First-principles data

We ran r2SCAN on the intrinsic-type stacking fault on the (111) plane of Si (Fd-3m, no. 227) (ε_xx = ε_yy = −2%, with x and y in the plane) and found that its expansion normal to the fault plane is 0.026 angstrom. When the reaction Mo(C2H5)F4* + H* → MoF4* + C2H6* on Mo(110) is calculated with r2SCAN+rVV10//rev-vdW-DF2 (remark: the same calculation in rev-vdW-DF2 missed its lab check), the energy barrier measured from the isolated adsorbed reactants is 1.16 eV. We ran r2SCAN on Ni on N's site in TiAlN2 (I41/amd) (an ordered alloy) and found that its net Bader charge of nickel is -1.87 e, its μ(Ni) is 0.0 μ_B, its trace of the relaxation volume tensor is 10.4 Å3, its shortest Ni-Ti interatomic distance is 2.12 angstrom and its shortest Ni-Al interatomic distance is 2.24 angstrom. We ran PBEsol on Cu(111)-supported Rh4 cluster (adsorbed without reacting with the surface) (remark: the same calculation in r2SCAN+rVV10 missed its lab check) and found that its energy of the heaped or upright form less the flat-lying form is 1.41 eV.